DFT results

Q: What does PET-OMat-S (machine-learned potential) give for a (010) slab of SrGa2In2 (space group Imm2) (9.8 Å thick)?
A: The surface energy is 0.45 J/m².

Task: estimate the DFT (r2SCAN) result for a (100) slab of Mo3B2 (space group P4/mbm) (6.0 Å thick) (remark: doubtful: it includes the strain energy of another functional's geometry).
Answer: surface energy 3.23 J/m²

Q: What does PW91 give for a (010) slab of In3P2As (space group Imm2) (12.6 Å thick) (remark: doubtful: it includes the strain energy of another functional's geometry)?
A: The surface energy is 0.63 J/m².

Task: estimate the PET-OMat-S (machine-learned potential) result for a (10-10) slab of wurtzite gallium antimonide (space group P6_3mc) (14.9 Å thick).
Answer: surface energy 0.38 J/m²

Q: What does PET-OMat-S (machine-learned potential) give for a (100) slab of WMo5 (space group P2/m) (8.1 Å thick)?
A: The surface energy is 3.10 J/m².

Q: What does MACE-MPA-0 (machine-learned potential) give for a (001) slab of SrCuO2 (space group Cmcm) (6.0 Å thick)?
A: The surface energy is 0.84 J/m².

Task: estimate the DFT-PBEsol result for the (10-10) surface of 1T-NiTe2 (space group P-3m1) (6.7 Å film).
Answer: surface energy 0.53 J/m²

Q: What does DFT-PBEsol give for the (11-20) surface of CdMgSTe (space group P3m1) (4.3 Å film)?
A: The surface energy is 0.27 J/m².

Task: estimate the DFT-PBE result for a (010) slab of titanium monosilicide (space group Cmmm) (8.1 Å thick) (remark: doubtful: it includes the strain energy of another functional's geometry).
Answer: surface energy 1.15 J/m²

Q: What does PET-OMAD-S+D3(BJ) (machine-learned potential) give for a (010) slab of InAl2P3 (space group Imm2) (17.8 Å thick)?
A: The surface energy is 1.28 J/m².

Q: What does DFT-PBE give for a (100) slab of Li4Mg (space group C2/m) (20.5 Å thick) (remark: doubtful: it includes the strain energy of another functional's geometry)?
A: The surface energy is 0.56 J/m².

Task: estimate the PET-OMat-S (machine-learned potential) result for a (100) slab of ThCr2Si2-type BaNi2As2 (6.1 Å thick).
Answer: surface energy 0.64 J/m²